| compound | symmetry | system | theory | result |
|---|---|---|---|---|
| BiSbTe3 | P2/m | native Te interstitial (Te_i), in the growth that favours it most | r2SCAN+rVV10 with HSE06 band edges | ΔEf(q = -2) with the Fermi energy at the VBM 3.25 eV |
| Ga8As7N | F-43m | (111) surface, ending in half a plane of Ga over 3 Ga | r2SCAN | workfunction 3.82 eV |